First-principles data

Calculations on fcc Ir [Fm-3m] (+3% biaxial strain in the (001) plane, other dimensions held) with GGA-PBEsol yield an e-ph resistivity at 300 K (I ∥ ab) of 6.127 μΩ·cm, a phonon-induced electrical resistivity in the c direction at 300 K of 6.373 μΩ·cm, an electron-phonon coupling constant λ of 0.498 and a conduction-electron mean free path at 300 K of 6.610 nm. In the lab, unstrained Ir (Fm-3m) shows an electron–phonon coupling constant of 0.33 (by McMillan's formula, from Tc and Debye temperature with mu* = 0.13). In the lab, unstrained Ir (fcc, Fm-3m) shows a resistivity of 5.3 μΩ cm (273 K). Calculations on HfNbN₂ [P6̄m2] with PET-OMAD-S (machine-learned potential) yield a volume of 11 Å³ per atom. With GGA-PBEsol, we obtain for BaAuAs [P63/mmc] a volume of 27 Å³ per atom. Calculations on IrO₂ (iridium oxide) [P4₂/mnm] with GGA-PBEsol yield a formation enthalpy of -0.9 eV atom⁻¹. Experiment gives it a formation enthalpy of -0.8297 eV/atom (298 K).